Calculated properties

- Co4 Ni1 [Immm], +2% biaxial strain in the (100) plane, other dimensions held: PET-OMat-S (machine-learned potential) elastic strain energy 11.67 meV/atom, average in-plane stress (tensile positive) 8.362 GPa
- palmierite-type strontium orthovanadate, -0.75% uniaxial strain along [1-100]: GGA-PBEsol elastic strain energy 0.248 meV/atom, tension-positive uniaxial stress -0.691 GPa